Computed values

beta-BiI by r2SCAN+rVV10 => formation energy -0.3 eV/atom [observed: formation enthalpy -13.33 kcal/mol, or -0.289 eV/atom (298 K)]
K2TeI4 in P4/mmm by r2SCAN+rVV10 => formation energy -1.0 eV/atom
tetragonal Ag2BiInTe4 in No. 121 by r2SCAN+rVV10 => formation energy -0.2 eV/atom
cubic GdMgFeH6 in No. 216 by r2SCAN => formation energy -0.4 eV/atom